Simulation summary

Compound; Symmetry; System; Theory; net magnetic moment of the simulation cell (spin only) [μB]; Largest local magnetic moment (spin contribution) [μB]
orthorhombic LaScO3; Pnma; Cd substituting for Sc, 1 in 8; PBEsol; 1; 0.145